Computed values

With SG4, we obtain for KLi2IrH6 (P-3m1) (remark: without LO-TO splitting) an ω_max(Γ) of 2066 cm⁻¹.
With DFT (r2SCAN), we obtain for In2Ga2Al3As7 (R3m) an E_f of -0.5 eV/atom.